First-principles data

[r²SCAN] gold rhenium nitride AuReN2 in P63/mmc, (10-10) face: surface energy = 2.1 J/m²
[r²SCAN] TiAlLaBaO6(010) slab in Pmmm: surface energy = 1.4 J/m²